Computed values

a free-standing (111) film of 5 cation layers cut from polar orthorhombic (Pca21) HfO2, polar axis c, with 4 × (O added as a peroxide) on each face per 45 Å² cell; r2SCAN+rVV10 (remark: not checked against measurements; the relaxation didn't fully converge; without spin, though a triplet is lower in r2SCAN+rVV10; includes the effect of the field from its faces' net charge); excess stress per surface in the direction of the 7.11 Å cell edge (positive values tensile): 0.92 N/m; excess stress per surface transverse to the 7.11 Å cell edge (positive values tensile): -0.36 N/m; abs. excess shear stress (per face, along the 7.11 Å cell axis): 0.03 N/m